Simulation summary

In4As3Se (space group I-42m) was studied in r2SCAN+rVV10, where its computed band-gap energy equals 0.0 eV. the zirconium aluminum oxide Zr3Al2O (space group P4_132) was studied in r²SCAN, where its computed band-gap energy equals 0.0 eV. Within HSE, a random alloy of Ba2Sn0.722Zr0.278O4 (space group I4/mmm) is found to have a computed band-gap energy of 4.7 eV. Within HSE, a statistically disordered mixed crystal of SrHf0.25Zr0.75O3 (space group I4/mcm) (remark: The cell didn't keep the structure that is given, since the atoms of one kind of site moved 0.36 Å together, so its values are those of a distorted form) is found to have a computed band-gap energy of 5.4 eV. Within HSE, a statistically disordered mixed crystal of Ga0.75V0.25N (space group P6_3mc) is found to have a computed band-gap energy of 2.2 eV. Within HSE, a random alloy of Hg0.733Pd0.267Se (space group F-43m) (remark: The cell didn't keep the structure that is given, since its atoms moved up to 1.4 Å from their sites and it was strained by 11%, so its values are those of a distorted form) is found to have a computed band-gap energy of 0.4 eV. Within HSE, a random alloy of CdSnAs0.2P1.8 (space group I-42d) is found to have a computed band-gap energy of 1.1 eV. PdO2 (palladium dioxide) (space group P-3m1) was studied in r2SCAN+rVV10, where its computed band-gap energy equals 1.2 eV. A random alloy of Zn0.625Pt0.375O (space group P63mc) was studied in HSE (remark: The cell didn't keep the structure that is given, since its atoms moved up to 1.5 Å from their sites, the atoms of one kind of site moved 0.52 Å together and it was strained by 6%, so its values are those of a distorted form), where its computed band-gap energy equals 0.9 eV. A random alloy of Lu0.5Gd1.5O3 (space group Ia-3) was studied in HSE, where its computed band-gap energy equals 5.2 eV. Within HSE, a random alloy of Y0.75Gd0.25TiO3 (space group Pnma) is found to have a computed band-gap energy of 2.1 eV. Mn3Sb4(N2H4)2(OH)2S8 (space group P-1) was studied in r2SCAN+rVV10, where its computed band-gap energy equals 1.1 eV. Within r²SCAN, Ag2F5 (space group P-1) is found to have a computed band-gap energy of 0.4 eV. A statistically disordered mixed crystal of SrV0.5Ge0.5O3 (space group Pm-3m) was studied in HSE, where its computed band-gap energy equals 2.2 eV. the scandium chromium carbide Sc2CrC3 (space group Pbam) was studied in r²SCAN, where its computed band-gap energy equals 0.0 eV. Within HSE, a statistically disordered mixed crystal of Sn0.758Si0.242Se2 (space group P-3m1) is found to have a computed band-gap energy of 1.1 eV.